Calculated properties

With DFT (r2SCAN), we obtain for a substrate-free layer, 0.51 nm thick, parallel to the (100) plane of ScAl in Pm3̄m, #221 (atomic layers: 3, termination: Al on both faces) (remark: another spin state competes) a N(EF) of 0.696 states/(eV atom). Calculations on randomly placed Mo atoms on Ti sites in TiN in Fm-3m (2.9 per 100 lattice sites, or 6% of the Ti sites) with DFT-PBEsol yield a N(EF) of 0.40 states/(eV atom). With PBEsol + non-self-consistent spin-orbit coupling on rescaled r2SCAN geometries, we obtain for a substrate-free layer, 1.25 nm thick, parallel to the (0001) plane of palladium silicide in P6̄2m, #189 (7 atomic layers, both surfaces Pd/Si-terminated and cleaved 1.75 Å above the next Pd/Si layer) a N(EF) of 0.108 states/(eV atom). Calculations on a substrate-free layer, 0.87 nm thick, parallel to the (111) plane of titanium disilicide in Fddd, #70 (axes labelled so that a is shortest and c longest, 14-layer slab, both surfaces Si-terminated, cut plane 0.28 Å above the next Si layer, 4.4 H atoms/nm² in an ordered overlayer on the upper surface) with RPBE on rescaled r2SCAN geometries yield an electronic density of states D(EF) per atom of the conducting material of 0.443 states/(eV atom). With RPBE on rescaled PBEsol geometries, we obtain for a substrate-free layer, 1.1 nm thick, parallel to the (112̄0) plane of cobalt in P6₃/mmc, #194 (thickness of 9 atomic planes) (remark: a lower magnetic state may have been missed) a N(EF) of 0.932 states/(eV atom). Calculations on a random distribution of Rh on the Cu sublattice of copper dialuminide in I4/mcm, #140 (defect-to-lattice-site ratio 11.9:100, corresponding to 36% of the copper positions) with LDA on PBEsol geometries yield a N(EF) of 0.40 states/(eV atom). Calculations on atomic site-swapping disorder in Al₂La in Fd3̄m, #227 (degree of long-range order η = 0.76, 1 for perfect order, 0 for a random alloy) with DFT-PBEsol (remark: from only two cells; the lattice partly rebuilt itself on relaxing) yield a N(EF) of 0.62 states/(eV atom) and an E − E_perfect per atom of 0.148 eV/atom. Calculations on a free-standing 1.07 nm thick (100) film of Cu in Fm-3m (6 atomic layers, with 7.8 Cl atoms/nm² adsorbed in an ordered layer on the top face) with DFT (r2SCAN) yield an electronic density of states D(EF) per atom of the conducting material of 0.227 states/(eV atom). Calculations on atomic site-swapping disorder in cobalt aluminide in Pm3̄m, #221 (LRO parameter η = 0.00 (η = 1 perfectly ordered, η = 0 random), spins initialized parallel) with LDA on PBEsol geometries (remark: the lattice partly rebuilt itself on relaxing; a cell changed shape, which a film might not allow) yield a N(EF) of 0.89 states/(eV atom) and an E − E_perfect per atom of 0.385 eV/atom. With RPBE on rescaled r2SCAN geometries, we obtain for a free-standing 2.9 nm thick (110) film of Mo in Im-3m (13 atomic layers, with 7.1 F atoms/nm² adsorbed in an ordered layer on the top face) an electronic density of states D(EF) per atom of the conducting material of 0.666 states/(eV atom).